r2SCAN + SOC run on Br1 F6 Na1 (R-3, #148) finished: valence spin splitting = 0.00 meV, valence spin splitting coefficient α = 0.00 eV Å, conduction split off energy = 0.45 eV, conduction spin splitting = 0.00 meV, conduction spin splitting coefficient α = 0.00 eV Å
r2SCAN+rVV10 run on Br1 Cl4 Tl5 (R-3m, #166) finished: mean Bader charge (Tl) = 0.72 e, mean Bader charge (Br) = -0.67 e, mean Bader charge (Cl) = -0.73 e